* Bi2CuY (P4/nmm), (101) surface plane, 8.1 Å film: r²SCAN density of states N(E) averaged over approximately E$_{F}$ ± 0.2 eV 0.191 states/eV per atom
* LuLaO$_{2}$ (11$\bar{2}$0) (#166), t$_{film}$ = 5.1 Å: PBEsol density of states N(E) averaged over approximately E$_{F}$ ± 0.2 eV 0.640 states/eV per atom
* CuClI (#12), two-dimensional crystal, 2L: PBEsol+D3(BJ) density of states N(E) averaged over approximately E$_{F}$ ± 0.2 eV 0.660 states/eV per atom
* RuRh$_{4}$Al$_{5}$ (101) (#123), t$_{film}$ = 11.7 Å: PBEsol density of states N(E) averaged over approximately E$_{F}$ ± 0.2 eV 0.431 states/eV per atom
* PtNi$_{2}$Cu$_{3}$ (010) (#8), t$_{film}$ = 7.8 Å: r²SCAN density of states N(E) averaged over approximately E$_{F}$ ± 0.2 eV 0.598 states/eV per atom, spin polarization near E$_{F}$ -47.42 %, highest spin magnetic moment among all atomic sites 0.918 μB
* V$_{7}$Ru$_{5}$ (010) (#65), t$_{film}$ = 6.3 Å: LDA density of states N(E) averaged over approximately E$_{F}$ ± 0.2 eV 1.052 states/eV per atom
* Mg$_{2}$LaZn$_{4}$ (100) (#139), t$_{film}$ = 10.4 Å: r²SCAN (remark: doubtful) density of states N(E) averaged over approximately E$_{F}$ ± 0.2 eV 0.450 states/eV per atom
* TaMoN (#160): PBEsol density of states N(E) averaged over approximately E$_{F}$ ± 0.2 eV 0.592 states/eV per atom, Fermi velocity averaged over the Fermi surface 4.069 10⁵ m/s, Voigt–Reuss–Hill shear modulus 83.86 GPa, VRH-averaged elastic modulus E 230.3 GPa, elastic modulus C$_{11}$ 410.2 GPa, elastic modulus C$_{12}$ 226.7 GPa
* CaRuSn (100) (#129), t$_{film}$ = 11.3 Å: HISS density of states N(E) averaged over approximately E$_{F}$ ± 0.2 eV 0.308 states/eV per atom
* VMoC (P3m1), (11-20) surface, 7.4 Å film: r²SCAN+SOC density of states N(E) averaged over approximately E$_{F}$ ± 0.2 eV 0.823 states/eV per atom
* La$_{5}$Ag$_{4}$Cu (101) (#123), t$_{film}$ = 14.5 Å: r²SCAN+rVV10 density of states N(E) averaged over approximately E$_{F}$ ± 0.2 eV 0.878 states/eV per atom
* Mo$_{2}$AlC (#160): r²SCAN density of states N(E) averaged over approximately E$_{F}$ ± 0.2 eV 0.513 states/eV per atom, Fermi velocity averaged over the Fermi surface 4.536 10⁵ m/s